Simulation summary

| Compound | Space group | Case | lab value | Functional | Remark | Result |
|---|---|---|---|---|---|---|
| Sn2TiN2O | I4/mmm, no. 139 | - | - | SevenNet-l3i5 (machine-learned potential) | - | minimum optical phonon frequency ω_min at the Γ point (imaginary modes negative) -79.67 1/cm |
| MnAu2 | I4/mmm, no. 139 | - | saturation moment per atom 1.16 μB (in a saturating field, field-induced ferromagnetic state, above 20 kOe) | LDA | - | total magnetic moment per atom 1.3 μB/atom |
| ordered Ca0.5Ba0.5H2 | P-6m2, no. 187 | - | - | PET-MAD-S 1.6 (machine-learned potential) | - | ΔH_f -0.5 eV atom⁻¹ |
| 4H-Si | - | (11-20) in-plane biaxial strain of +1% | unstrained Si (diamond, Fd-3m): band gap 1.14 eV | PBE0 | - | calculated E_gap 1.7 eV |
| ordered AlP0.25Sb0.75 | Pmm2, no. 25 | - | - | PBE | - | calculated E_gap 0.6 eV |
| YSc2In2N5 | I4/mmm, no. 139 | - | - | HSE06 | doubtful: it includes the strain energy of another functional's geometry | ΔE relative to the I4mm configuration -10.38 meV/atom |
| Ta2WCN2 | Pm | +2.4% uniaxial strain along [001] | - | optB88-vdW | - | mean density of states in a window of roughly ±0.2 eV centred on E_F 0.148 states/eV per atom |
| BiS | Fm-3m, no. 225 | - | - | PBE | - | calculated E_gap 0.0 eV |